[ωB97M-V/C-PCM//B3LYP-D4] the aqueous oxidation of the Si-H bond of SiH2(SiH3)-H (a cluster model of silicon) by H2SO5, 3 further explicit waters, etchant at 1 mol/L, its parts already together, one-step oxidation (remark: this method missed its lab check; the change with temperature is unreliable; B3LYP-D4 and ωB97M-V disagree, so the saddle may be misplaced; probably too high, as this functional overestimates saddles with a long O-O bond): log₁₀(k_TST/s⁻¹) per bond (80 °C, [preassociated etchant] = 1 M) = -9.7, log₁₀(k_TST/s⁻¹) per bond (130 °C, [preassociated etchant] = 1 M) = -7.7
[r2SCAN meta-GGA] sapphire (Al₂O₃), F-vacancy pair (F_O–V_O), total spin moment of 0 μB in the +1 charge state and 1 μB in the 0 charge state, with a metastable structure in the +1 charge state (remark: this method missed its lab check): (+/0) CTL above the VBM = 5.85 eV, (+/0) CTL below the CBM = 1.30 eV
[HSE06 on r2SCAN geometries] In-Ga-Zn oxide (amorphous, 5:1:6 metal atomic ratio), O atom (bonded to 1 In and 3 Zn; 2.51 Å from the defect) at an O vacancy with one H 2.5 Å away (charge -1; as H on metal; the missing O was bonded to 2 In and 2 Zn; the metals nearest to the vacant site are In at 1.6 Å, In at 1.9 Å, In at 2.5 Å, Zn at 2.5 Å and Zn at 2.8 Å) (remark: such values missed their lab check; a learned potential made the glass; it may ionize in a larger cell; metals trap two of the electrons, and in HSE06 such forms are almost never as stable as charge +1; includes a lasting rearrangement of the glass): ¹⁷O quadrupole coupling constant (C_Q) = 2.42 MHz
[r2SCAN+rVV10] Os_1 on monolayer MoTe₂: closest Te separation at the diffusion saddle point (lowest-barrier hop) = 2.51 angstrom, perpendicular height at the transition state for the most favourable hop, referenced to the clean surface's highest atom = 1.78 angstrom, Bader charge at the transition state for the most favourable hop = -0.15 e, magnitude of the adatom's Hirshfeld spin moment at the transition state of the lowest-barrier hop = 1.69 μB
[transition-state theory on r2SCAN+rVV10] H-terminated Si(100)-(2×1) (one H per dimer atom), etch step (*Si)2(*SiH)SiI + HI(g) → (*Si)(*SiH)SiI2 + *SiH (HI breaking the Si-Si back bond), 1.18 nm² supercell (remark: this method missed its lab check on barriers; a lower path may exist): log10 of the forward rate per vacant site (s⁻¹) from the gas at a reactant partial pressure of 1 Torr and 25 °C = -20.7, log10 of the forward rate per vacant site (s⁻¹) from the gas at a reactant partial pressure of 1 Torr and 250 °C = -10.6, log10 of the forward rate per vacant site (s⁻¹) from the gas at a reactant partial pressure of 1 Torr and 600 °C = -5.1, log10 k (k in s⁻¹, reaction from the adsorbed state, 25 °C) = -13.8, log10 k (k in s⁻¹, reaction from the adsorbed state, 250 °C) = -2.6
[rev-vdW-DF2] HfI* on Hf/N-terminated HfN(100) (remark: this method missed its lab check): formation energy referenced to solid Hf and gas-phase HI and H₂ = -0.82 eV
[r2SCAN+rVV10] MgCp2 adsorbed on bare InP(110), coverage 0.68 per nm², intact (remark: partly dissociated, with a bond stretched by over 18%): shortest bond from adsorbate Mg to surface P = 2.50 angstrom, shortest bond from adsorbate C to surface In = 2.42 angstrom, largest change in Mg–C bond distance upon adsorption = 1.457 angstrom, largest Δd(C-C) on adsorption = -0.029 angstrom
[r2SCAN with HSE06 band edges] cubic Dy₂O₃, Ag interstitial defect (remark: a lower state may be missing; less sure for a partly filled d or f shell; the carriers may be the host's own; an unsure finite-size correction; a charge may not be stable; the host's gap may be too narrow): (3+/2+) CTL above the VBM = 0.62 eV, (3+/2+) CTL below the CBM = 4.83 eV
[DD-r2SCAN + one-dimensional multiphonon theory with HSE06 coupling] bixbyite In₂O₃, In-site Ru, In sublattice position coordinated by 6 O atoms, mean separation 2.18 Å, total spin magnetization 3 μB (charge state +2), 2 μB (charge state +1) (remark: the host also self-traps holes; the repulsion is overstated; such values missed their lab check badly, and real capture can be far faster): hole trapping cross-section at room temperature, direct multiphonon mechanism, trap charge +1 before capture = 1.3e-24 cm²
[harmonic transition-state theory on rev-vdW-DF2] MoSi₂(110) surface step CH₃Br(a) → CH₃(a) + Br(a) (tetragonal phase, Mo/Si-terminated) (remark: this method missed its lab check on barriers): 200 °C forward rate constant, log10(k/s⁻¹) = 5.3, 300 °C forward rate constant, log10(k/s⁻¹) = 6.6, 400 °C forward rate constant, log10(k/s⁻¹) = 7.6, log10 of the reverse rate constant in s⁻¹ at 300 °C, per site at unit coverages = -2.8, log10 of the reaction probability per gas-surface collision at 300 °C = -1.6
[a mean-field microkinetic model on RPBE//rev-vdW-DF2 (worse than guessing on published processes)] thermal ALD of RuAl on Al/Ru-terminated RuAl(110) from Ru(CO)5, then Al(CH3CH(CH2)CH3)3, doses: 10 Pa for 2 s then 100 Pa for 10 s, with 5 s purges (remark: this model missed its lab check; growth from the precursor alone may be false; the model has no sink for the precursor's carbon, so any that stays limits growth; unlimited, CVD-like growth from an endless supply of gas, off the film's composition, with solid C favoured): net Al GPC at 100 °C = 0.00 atoms/nm², net Ru GPC at 100 °C = 24 atoms/nm², net Al GPC at 300 °C = 0.41 atoms/nm², net Ru GPC at 300 °C = 1400 atoms/nm², net Al GPC at 400 °C = 0.29 atoms/nm², net Ru GPC at 400 °C = 34000 atoms/nm²
[LAK on r2SCAN geometries] amorphous In-Zn oxide (In:Zn = 1:3), Zn atom (bonded to 4 O; 2.46 Å from the defect) at an O vacancy (charge 0; the missing O was bonded to 1 In and 3 Zn; nearest metals Zn at 1.5 Å, Zn at 1.5 Å, In at 2.1 Å, Zn at 2.5 Å and Zn at 3.0 Å) (remark: such values missed their lab check; a learned potential made the glass; it may ionize in a larger cell; the sign means little, as η is near 1): ⁶⁷Zn C_Q = -23.6 MHz
[r2SCAN+rVV10//rev-vdW-DF2] HI* → H* + I* on mixed Al/Co-terminated CoAl(110), I-precovered at 3.3 per nm², 0.91 nm² surface supercell (remark: the same calculation in rev-vdW-DF2 missed its lab check on clean surfaces' barriers; the saddle is mainly another motion than the bond's breaking; the slab's lower magnetic state isn't used; the clean surface's value is doubtful): transition-state destabilization relative to the clean surface, both energies referenced to the gas (positive = less stable) = -0.16 eV
[vdW-DF2] adsorbed HBr on bare Nb(110), non-dissociative adsorption, θ = 0.81 nm⁻² (remark: at best metastable, as a reacted form is lower in r2SCAN+rVV10): shortest bond from adsorbate Br to surface Nb = 3.10 angstrom
[RPBE//rev-vdW-DF2] splitting of surface-bound SiH₂Cl₂ into surface-bound SiHCl₂ and H on the Ni/Si-terminated (111) face of NiSi already carrying 2.6 PF₃ adsorbates per square nanometer, 1.16 nm² surface supercell (remark: the barrier may be too high, as the path starts above the reactants' lowest state; the layer rearranges into a higher form than its reference, and a lower one may exist; the reactant is unbound in this method, so this means little): forward activation barrier from the adsorbed reactant = 1.12 eV
[TASK] silicon vacancy near the interface of HfO₂/SiO₂ on the (110) surface of Si, in Si, 2.8 Å from interface 1 (upper Si(110) face in contact with SiO₂), site coordinated by 4 Si (remark: one site in one model; a metastable level in HSE06; the same calculation in HSE06 missed its lab check): -1/-2 CTL with respect to the VBM of Si = 0.91 eV